First-principles data

formula & symmetry & functional & mean Bader charge (Sr) [e] & mean Bader charge (Cu) [e] & mean Bader charge (Zn) [e] & mean Bader charge (Ge) [e] \\
\hline
Zn4CuSr2Ge3 & P-4m2 & r2SCAN & 1.37 & -0.31 & 0.02 & -0.84 \\